{"formula": "AgInTe2", "sg": "I-42d", "case": "neutral In vacancy", "xc": "r2SCAN+rVV10", "total magnetic moment difference (cell with one vacancy minus perfect cell) [μ_B]": 0.00}
{"formula": "ZnLu2Se4", "sg": "P63mc", "case": "neutral selenium vacancy", "xc": "r²SCAN", "total magnetic moment difference (cell with one vacancy minus perfect cell) [μ_B]": 0.00}
{"formula": "ZnBe2N2", "sg": "R-3m", "case": "neutral N vacancy", "xc": "r²SCAN", "total magnetic moment difference (cell with one vacancy minus perfect cell) [μ_B]": 0.00}
{"formula": "Ta3GaAg3KO12", "sg": "P21/m", "case": "neutral oxygen vacancy", "xc": "GGA-PBEsol", "total magnetic moment difference (cell with one vacancy minus perfect cell) [μ_B]": -2.19}
{"formula": "MnNi31O32", "sg": "Pmmm", "case": "neutral nickel vacancy", "xc": "r2SCAN+U", "total magnetic moment difference (cell with one vacancy minus perfect cell) [μ_B]": 0.00}
{"formula": "Al2Sc2C3", "sg": "R-3m", "case": "neutral aluminum vacancy", "xc": "r²SCAN", "total magnetic moment difference (cell with one vacancy minus perfect cell) [μ_B]": 0.00}
{"formula": "HgBa3Te3", "sg": "P4/nmm", "case": "neutral tellurium vacancy", "xc": "r2SCAN+rVV10", "total magnetic moment difference (cell with one vacancy minus perfect cell) [μ_B]": 0.09}
{"formula": "AlGe2Se", "sg": "P-3m1", "case": "neutral selenium vacancy", "xc": "r2SCAN+rVV10", "total magnetic moment difference (cell with one vacancy minus perfect cell) [μ_B]": 0.00}